| Crystal | Case | Functional | Remark | Stable charge across the gap of Ge [e] |
|---|---|---|---|---|
| a Ge dangling bond (backed by three O) with added OH near the interface of GeO2 on Ge(001) | 3.6 Å into the amorphous GeO2 from interface 2 | HISS | one site in one model; shallow levels aren't counted; a lower structure may be missing | 0.00 |